Simulation summary

Crystal & Symmetry & System & Theory & Remark & Result \\
\hline
TaS$_{2}$ & C2/m, no. 12 & - & r2SCAN & - & electronic density of states near the Fermi level (within about 0.4 eV) 0.429 states/eV per atom \\
NbNiSi & F$\bar{4}$3m, no. 216 & - & r2SCAN & doubtful & electronic density of states near the Fermi level (within about 0.4 eV) 0.817 states/eV per atom \\
Zr$_{4}$GeSb$_{7}$ & Pm, no. 6 & (001)-plane biaxial strain: +1.6% & PBEsol & - & electronic density of states near the Fermi level (within about 0.4 eV) 0.325 states/eV per atom; energy relative to the unstrained structure 7.162 meV per atom; average of the two in-plane principal stresses (tension taken as positive) 3.061 GPa \\
HfWTi2O8 & Pmmm & - & r2SCAN & doubtful & electronic density of states near the Fermi level (within about 0.4 eV) 0.410 states/eV per atom \\
Ba$_{3}$TaTi$_{2}$O$_{9}$ & P4/mmm, no. 123 & under uniaxial strain of +3% in the [110] direction, other dimensions fixed & PBE & doubtful & electronic density of states near the Fermi level (within about 0.4 eV) 0.204 states/eV per atom \\
In$_{3}$Al$_{3}$N$_{4}$Sb$_{2}$ & P3m1, no. 156 & - & rSCAN & - & electronic density of states near the Fermi level (within about 0.4 eV) 0.193 states/eV per atom \\
Ru$_{3}$RhCo$_{2}$Al$_{6}$ & Cmmm, no. 65 & biaxially strained by +1.6% in the (001) plane, cell otherwise fixed & BLYP & - & electronic density of states near the Fermi level (within about 0.4 eV) 0.596 states/eV per atom \\
HfTiV2O8 & Imm2 & -0.8% biaxial strain in the (001) plane & LDA & - & electronic density of states near the Fermi level (within about 0.4 eV) 0.364 states/eV per atom; spin polarization near E$_{F}$ 68.26 %; maximum local spin moment 0.744 μB; energy relative to the unstrained structure 1.897 meV per atom; average of the two in-plane principal stresses (tension taken as positive) -3.419 GPa \\
PtAg$_{6}$CuAl$_{8}$ & Pmmm, no. 47 & - & WC & - & electronic density of states near the Fermi level (within about 0.4 eV) 0.341 states/eV per atom \\
BaSrPt10 & P6/mmm & +2% biaxial strain in the (0001) plane & PBEsol & - & electronic density of states near the Fermi level (within about 0.4 eV) 0.787 states/eV per atom \\
Mn$_{3}$PtN & R$\bar{3}$m, no. 166 & at 4 GPa & r2SCAN & - & electronic density of states near the Fermi level (within about 0.4 eV) 0.795 states/eV per atom; maximum local spin moment 2.973 μB \\
Nb$_{6}$Zn$_{7}$ & R$\bar{3}$m, no. 166 & - & SCAN & - & electronic density of states near the Fermi level (within about 0.4 eV) 0.565 states/eV per atom \\
HfMn2 & P63/mmc & -1% biaxial strain in the (11-20) plane & LDA & - & electronic density of states near the Fermi level (within about 0.4 eV) 1.286 states/eV per atom; energy relative to the unstrained structure 2.087 meV per atom; average of the two in-plane principal stresses (tension taken as positive) -2.476 GPa \\
Nb$_{3}$Mo$_{5}$N$_{8}$ & Cm, no. 8 & uniaxial [100] strain of +1.6% & PBE & doubtful: the differences between the cells may be largely numerical noise or rounding & electronic density of states near the Fermi level (within about 0.4 eV) 0.452 states/eV per atom \\
Pt$_{3}$CoSi$_{4}$ & P2$_{1}$/m, no. 11 & - & WC & - & electronic density of states near the Fermi level (within about 0.4 eV) 0.250 states/eV per atom \\
Co$_{3}$PdSi$_{8}$ & C2/m, no. 12 & - & RPBE & - & electronic density of states near the Fermi level (within about 0.4 eV) 0.286 states/eV per atom \\